Computed values

Calculations on titanium at a Σ7 (0001) twist boundary in hexagonal close-packed ruthenium (substitutional solute on the Ru site, 2.26 atoms nm⁻²) with r²SCAN (remark: the solute changed the boundary's structure) yield a shortest Ti-Ru distance of 2.49 Å, a Bader charge of the Ti solute of 1.45 e and an expansion normal to the boundary, relative to the clean one of 0.04 Å. With r²SCAN, we obtain for Ti on the Al site at the Σ3 (112)[1-10] symmetric tilt grain boundary of CsCl-type RuAl (solute coverage 1.15 atoms/nm²) a shortest Ti-Ru distance of 2.56 Å, a shortest Ti-Al distance of 3.00 Å, a Bader charge of the Ti solute of 1.47 e and an expansion normal to the boundary, relative to the clean one of 0.02 Å.